Calculated properties

PET-OMat-S (machine-learned potential) gives Cu₂K₄PSb (No. 38) a lowest Γ-point phonon frequency excluding acoustic modes (imaginary reported as negative) of 61.43 cm⁻¹.